1. t-phase ZrO2 (space group P42/nmc) with 3.12 cation% In and 3.12 cation% Ta, fully relaxed, single Zr30InTaO64 SQS: DFT-LDA (remark: not checked against measurements) calculated electronic band gap (counting any defect levels) 3.91 eV